Simulation summary

Compound, Space group, System, Theory, Remark, Surface energy [J/m2]
intermetallic V2Pt3Zn, #123, "(101) surface plane, slab thickness = 10.6 Å", SOGGA, doubtful: it includes the strain energy of another functional's geometry, 2.79
intermetallic CuSn2, #225, "(311) surface plane, slab thickness = 9.6 Å", PBEsol, -, 0.67
Sc3AsS2, P-3m1, "(10-10) surface, 12.9 Å film", HSE06, doubtful: it includes the strain energy of another functional's geometry, 1.16
Hg2InSe, C2/m, "(110) surface, 7.8 Å film", r²SCAN, doubtful: it includes the strain energy of another functional's geometry, 0.23
rutile CrO2, -, "(100) surface plane, slab thickness = 8.8 Å", rev-vdW-DF2+U, doubtful: it includes the strain energy of another functional's geometry, 1.56
intermetallic AuIn6Bi2, #10, "(100) surface plane, slab thickness = 13.4 Å", MS1, doubtful: it includes the strain energy of another functional's geometry, 0.48
ZrTiMoPd, F-43m, "(110) surface, 9.1 Å film", SevenNet-0 (machine-learned potential), -, 1.66
rubidium scandium oxide (RbScO2), #122, "(110) surface plane, slab thickness = 6.3 Å", HISS, doubtful: it includes the strain energy of another functional's geometry, 1.07